1. Li3Au5 (space group #65): DFT (r2SCAN) gold 5d density of states at the Fermi energy per eV per gold atom 0.073
2. CsTl2F3 (space group #26): r²SCAN+SOC VB spin splitting 3 meV, spin splitting Δ_CB 13 meV, SOC-induced spin-splitting parameter α (conduction band) 0.13 eV Å
3. Ba5SrCa2 (space group Pmc21): DFT (r2SCAN) shortest Ba–Ba distance 4.29 Å, d_NN(Ba–Ca) 4.29 Å, d_NN(Sr–Ca) 4.29 Å
4. Ag3O (space group #11): DFT (r2SCAN) silver 4d density of states at the Fermi energy per eV per silver atom 0.039, oxygen 2p density of states at the Fermi energy per eV per oxygen atom 0.19
5. CeHg2In3Cl6 (space group #12): r²SCAN+U Bader partial charge averaged over Ce sites 2.09 e, Bader partial charge averaged over Hg sites -0.07 e, Bader partial charge averaged over In sites 0.82 e, Bader partial charge averaged over Cl sites -0.73 e
6. orthorhombic holmium orthochromite: r²SCAN+U M_tot (excl. 4f) 0.00 μB per formula unit
7. SrYCr2O8 (space group #22): hybrid DFT (HSE06) maximum absolute site-projected moment within Cr spheres 0.77 μ_B
8. Tl3Re2OBr10 (space group #139): r²SCAN+rVV10 max. atomic-sphere spin moment m_s 0.98 μ_B
9. Sr4Fe3O10 (space group #2): r²SCAN+U depth of the other spin channel's band edge below the valence band maximum 0.59 eV, conduction band edge splitting ΔE_c between spin channels 0.81 eV
10. Sn3SbF9 (space group #57), 119Sn Mössbauer spectrum: DFT (r2SCAN) ⟨δ⟩ relative to CaSnO3 or SnO2 3.53 mm/s
11. TbTmMgS4 (space group #74): DFT (r2SCAN) average volume per atom 24 Å³ per atom
12. CaIr2Al2 (space group #129): DFT (r2SCAN) volume-normalised absorption cross-section of a small spherical particle in water over 400–700 nm 15 μm²/μm³, volume-normalised absorption cross-section of a small spherical particle in water over 700–1350 nm 5.7 μm²/μm³
13. K3ErBi2S6 (space group #12): r²SCAN+rVV10 shifted to the HSE06 gap n(589 nm, E ⊥ ab) 2.54, refractive index at 589 nm for light polarized along a 2.84, n_b(589 nm) 2.84
14. Mg2RhPt5 (space group Pbam): DFT (r2SCAN) mean atoms-in-molecules (AIM) basin volume for Mg 4.9 Å^3, mean atoms-in-molecules (AIM) basin volume for Rh 16.3 Å^3, mean atoms-in-molecules (AIM) basin volume for Pt 18.8 Å^3
15. MoRh (space group #123): DFT (r2SCAN) lightness in the CIE L*a*b* color space 85, CIELAB a* (+ red, − green) 1, yellowness (b*) -1, C* value in CIELAB color space 1
16. PtSnSb (space group #14), 121Sb Mössbauer spectrum: DFT (r2SCAN) δ_IS (Sb, rel. to InSb) -0.42 mm/s, nuclear quadrupole coupling constant of antimony 4.37 mm/s, principal EFG component V_zz at the Sb site -9.98 ×10²¹ V/m², η of the EFG at Sb 0.87